- monoclinic hafnium dioxide in #14, tantalum interstitial defect (Ta_i), charge -2, spin 1/2, about C1 symmetry, nucleus: Hf with 7 O at 2.04 to 2.28 Å, 3.5 Å from the atom with the most spin: hybrid DFT (HSE06) (remark: hardly checked against measurements for such a metal; this charge is never the stable one; the orbital term is left out, and may be large; the isotropic part lacks core polarization) isotropic hyperfine coupling constant of ¹⁷⁷Hf -9.44 MHz, dipolar ¹⁷⁷Hf hyperfine coupling constant T (A∥ = a_iso + 2T) -0.52 MHz